First-principles data

Ag2MgGeTe4 (space group Pc, No. 7) by Boltzmann equation in r2SCAN -> ratio of coherence conductivity κ_c to total lattice thermal conductivity κ_L at 300 K (BTE with the r2SCAN functional) 12.44 %, r2SCAN Boltzmann-transport lattice thermal conductivity anisotropy (highest/lowest direction) at 300 K 1.23, lowest directional κ_L at 300 K (r2SCAN, phonon BTE) 0.67 W/(m K), r2SCAN Boltzmann-equation mean phonon linewidth relative to frequency at 300 K 4.30 %, average lattice thermal conductivity at 300 K from the Boltzmann transport equation with r2SCAN 0.76 W/(m K)
MgBeSi2N4 (space group Pmn21, No. 31) by DFT-r2SCAN -> net magnetization 0.0 μ_B/atom
GaGeAsTe (space group R3m, No. 160), temperature: 300 by r2SCAN+rVV10 -> κ_L,c(300 K) from DFT (r2SCAN) + phonon BTE 2.27 W/(m K)
InRhO3 (space group R-3) by DFT-HSE06 -> computed minimum direct band gap 3.18 eV, computed electronic band gap E_g with SOC included 2.88 eV
BeZrN2 (space group P3m1, No. 156) by G0W0 with spin-orbit coupling -> computed VBM–CBM gap 3.1 eV
alpha-dicobalt silicide (210) by DFT-r2SCAN -> work function Φ 4.8 eV
Tc5Si3 (space group P4/mmm, No. 123) by anisotropic Eliashberg theory in r2SCAN -> T_c (anisotropic Eliashberg, r2SCAN, any SOC correction included) 4.4 K
Hf3TiNi4Ge4 (space group I-42m, No. 121) by DFT-r2SCAN -> net magnetization 0.0 μ_B/atom
Pd3CuZn4 (space group P4/mmm, No. 123), without spin polarization by DFT-r2SCAN -> volume 14 A^3/atom
Si3F10 (space group P1) by an independent-particle absorption spectrum (r2SCAN, shifted to HSE06's gap) -> computed blueshift of the optical absorption onset from the electronic band gap 0.00 eV, Δn(589 nm) 0.233, real refractive index (589 nm) 1.37
Sb2TeSe2 (space group R3m) by r2SCAN+rVV10 -> density 6.03 g cm⁻³, decomposition energy (negative if stable) 10 meV atom⁻¹, cohesive energy per atom 2.91 eV/atom
CuNb2AsS2 (space group R3m, No. 160) by DFT-r2SCAN -> enthalpy of formation -0.8 eV/atom
As2Te2Se (space group P21/c, No. 14), temperature: 600, bands: hse06, carriers: electrons, doping: 19 by r2SCAN's bands fitted to HSE06's (with spin-orbit coupling) -> HSE06 band gap of the underlying bands, including spin–orbit coupling 1.08 eV
double perovskite tricalcium tungstate (10-1) by DFT-r2SCAN -> surface energy 1.1 J m-2
rhombohedral tetraaluminium tricarbide (space group R-3m, No. 166) by DFT-HSE06 -> net magnetization 0.0 μ_B/atom
WBO3 (space group R-3c, No. 167), temperature: 300, grain: 20 by DFT-HSE06 -> proportion of heat-carrying phonon scattering due to 4-phonon interactions at 300 K (Peierls-Boltzmann equation, HSE06 hybrid functional) 3.0 %, thermal-conductivity-weighted median phonon mean free path at 300 K from HSE06 BTE calculations 75.0 nm
Os2IrAl4 (space group I4/mmm, No. 139) by DFT-r2SCAN -> enthalpy of formation -0.7 eV/atom
Mg13Se7S6 (space group R-3, No. 148), temperature: 300, mass of: S, mass: 79.0 by Boltzmann equation in PET-MAD, on a structure that the potential relaxed and DFT didn't, with S's mass set to 79 -> MLP-BTE ratio of four-phonon to total scattering for heat-conducting modes at T = 300 K, with the mass of one atomic species altered 9.5 %, phonon MFP at 50% κ_L accumulation at 300 K from the MLIP-based BTE with the atomic mass of one element modified 18.2 nm, a-axis lattice thermal conductivity at 300 K (BTE, machine-learned potential, atomic mass of one element modified) 3.51 W/(m K), b-axis lattice thermal conductivity κ_lat at 300 K with mass substitution on one element (machine-learned interatomic potential, phonon BTE) 3.51 W/(m K), κ_lat,c (300 K, BTE, ML potential, mass substitution on one element) 4.19 W/(m K)
HfAs2S2 (space group P-3m1, No. 164) by r2SCAN+rVV10 -> net magnetization 0.0 μ_B/atom
Ir2Te5 (space group P-1), gap: HSE06, wavelength: 365, period: 100, width: 30, height: 150 by Meep, on r2SCAN+rVV10 -> extinction ratio of the wire-grid polariser at a wavelength of 365 nm 43.9 dB, 365 nm transmittance as a wire-grid polarizer 62 %
HgPt3S4 (space group P21/c, No. 14) by r2SCAN+rVV10 -> enthalpy of formation -0.4 eV/atom
Ag2ZnSiTe4 (space group I-42m, No. 121), temperature: 600, bands: hse06, carriers: electrons, doping: 19 by AMSET without the carriers' screening of phonons (r2SCAN's bands fitted to HSE06's, with spin-orbit coupling) -> electron POP scattering rate at 600 K (undoped crystal) 36.3 per ps, thermoelectric power from AMSET for 10¹⁹ electrons/cm³ at 600 K -182 uV/K
GdTiMoO6 (space group P212121, No. 19) by r2SCAN+U -> K_0 175 GPa
Na16PtSn4Te12 (space group I23, No. 197) by DFT-HSE06 -> computed VBM–CBM gap 1.0 eV
KBa2CrMo2O9 (space group P-3m1) by DFT-r2SCAN -> maximum on-site magnetic moment 2.26 μB, magnetisation μ_0M 0.06 T, abs(P(E_F)) 100 %, energy by which FM order is favored over the best competing order 194.7 meV per magnetic atom
Ni3In2SbO8 (space group R-3m) by DFT-r2SCAN (remark: the magnetic order is undecided) -> maximum on-site magnetic moment 1.61 μB, magnetisation μ_0M 0.40 T, abs(P(E_F)) 62 %, energy by which FM order is favored over the best competing order 0.0 meV per magnetic atom
TiTaO4 (space group I41md), double counting: following, bands: r2scan, kelvin: 600, wavelength: 633 by r2SCAN+DMFT at 600 K with no U on the anions -> R(633 nm) from DMFT 17 %, DMFT absorption coefficient at 633 nm 5.8 per μm, photon energy at α = 5 × 10⁴ cm⁻¹ for an insulator in DMFT 1.9 eV, α_sol (200 nm insulator film, DMFT) 49 %
Ni3Sc12N12H2 (space group P21/m, No. 11) by DFT-r2SCAN -> net magnetization 0.0 μ_B/atom
Zn3InPSe3 (space group R3m, No. 160), temperature: 300 by Boltzmann equation in PET-MAD, on a structure that the potential relaxed and DFT didn't -> average κ_L at 300 K (MLIP, BTE) 14.45 W/(m K), lattice thermal conductivity along the most conductive direction at 300 K from the Boltzmann transport equation with a machine-learned potential 15.61 W/(m K), phonon thermal conductivity κ_ph in the direction where it is lowest, from the Boltzmann equation with an ML potential at 300 K 12.13 W/(m K), ratio of maximum to minimum directional lattice thermal conductivity at 300 K from the Boltzmann transport equation with a machine learning interatomic potential 1.29, direction-averaged LTC in the isotopically pure limit at 300 K (MLP-based phonon BTE) 15.18 W/(m K), phonon ⟨Γ/ω⟩ at 300 K (MLIP, BTE) 0.89 %
AlNb3O6 (space group P6322, No. 182), temperature: 300 by DFT-HSE06 -> κ_L,c (300 K, BTE, HSE06) 12.63 W/(m K)
Na3Ni2Al3Si14 (space group R-3m, No. 166) by DFT-HSE06 -> computed VBM–CBM gap 0.0 eV
carbon bisulfide (021) (space group Cmce, No. 64) by r2SCAN+rVV10 -> surface energy 0.1 J m-2